DFT results

formula  symmetry  theory  CIE L*  CIELAB a* (+ red, − green)  CIELAB yellow-blue coordinate b*  C* value in CIELAB color space
orthorhombic BRh<sub>2</sub>Y  No. 63  r²SCAN  78  0.00  4  4
orthorhombic GaSe<sub>3</sub>Y<sub>4</sub>  No. 65  r²SCAN  64  3  5  6
monoclinic InPd<sub>4</sub>Pt<sub>3</sub>  No. 12  r²SCAN  85  1  4  4
orthorhombic InBi (indium monobismuthide)  No. 71  r²SCAN+rVV10  92  -1  -2  2
hexagonal BCuNi<sub>3</sub>Sc  No. 191  r²SCAN  81  3  8  9
hexagonal ordered Hf<sub>0.9375</sub>Zr<sub>0.0625</sub>  No. 187  r²SCAN  81  -5  0.00  5
tetragonal NbPd<sub>9</sub>Sc<sub>2</sub>  No. 123  r²SCAN  81  3  -3  4
orthorhombic Sn<sub>2</sub>Th  No. 63  r²SCAN  78  1  3  3
tetragonal Cu<sub>9</sub>Sn<sub>2</sub>Y  No. 127  r²SCAN  84  0.00  1  1
rhombohedral Ag<sub>2</sub>La<sub>3</sub>Mg<sub>7</sub>  No. 166  r²SCAN  85  -1  7  8
Mg2Pd3Si2  R3m  r²SCAN  84  -7  42  43
orthorhombic CrW<sub>5</sub>  No. 65  r²SCAN  79  0.00  -1  1